Simulation summary

[M05] TlInCl6 (C2), -3.6% biaxial strain in the (001) plane, other dimensions held: calculated energy gap = 5.01 eV
[PBEsol+DMFT] TiAgGa (P63/mmc): calculated energy gap = 0.00 eV